{"compound": "Pd4HgSb12", "space_group": "Im-3", "method": "r²SCAN+rVV10", "ρ [g/cm^3]": 8.10, "formation energy ΔEcp relative to the most competing phases [meV atom⁻¹]": 11, "cohesive energy of the solid [eV atom⁻¹]": 3.28, "electronic density of states at the Fermi level N(EF) [per eV per atom]": 0.50}
{"compound": "Cr5B4", "space_group": "Immm", "method": "r²SCAN", "largest local moment [μ_B]": 1.74, "net magnetization [T]": 0.06, "abs(P(EF)) [%]": 13}
{"compound": "AgCu4ZnO8", "space_group": "I-4m2", "method": "r²SCAN", "shear modulus [GPa]": 49, "Young's modulus (Y) [GPa]": 134}
{"compound": "LaBN2", "space_group": "R-3c", "system": "neutral boron vacancy, B-rich conditions", "method": "r²SCAN+rVV10", "ΔEf [eV]": 6.44}
{"compound": "Hf5Sn7O24", "space_group": "Pmmm", "method": "r²SCAN+rVV10", "shear modulus [GPa]": 102, "Young's modulus (Y) [GPa]": 265}
{"compound": "BaTiN2", "space_group": "Pbca", "method": "r²SCAN+rVV10", "shear modulus [GPa]": 44, "Young's modulus (Y) [GPa]": 114}
{"compound": "LaC3O", "space_group": "P-3m1", "method": "r²SCAN+rVV10", "formation enthalpy [eV atom⁻¹]": -1.31}
{"compound": "AlGeSe", "space_group": "R-3m", "method": "HSE06+D3", "theoretical bandgap [eV]": 1.16}
{"compound": "SrCa3GeSi", "space_group": "Pmn21", "system": "(120) surface", "method": "the study of adsorption in HSE06 (starting from r²SCAN's structures)", "remark": "at this coverage", "DFT-HSE06 adsorption energy of atomic oxygen [eV]": -2.12}
{"compound": "V5S8", "space_group": "C2/m", "system": "(201) surface", "method": "r²SCAN", "γ_surf [J m-2]": 0.54}
{"compound": "Cr3TeSe3", "space_group": "P63/m", "method": "r²SCAN", "largest local moment [μ_B]": 3.25, "net magnetization [T]": 0.68, "abs(P(EF)) [%]": 100, "lowest energy among non-FM spin configurations, referenced to FM [meV per magnetic atom]": 24}
{"compound": "Mn2Co8Pt10B", "space_group": "R-3m", "method": "r²SCAN", "V/N [Å³ per atom]": 13.6}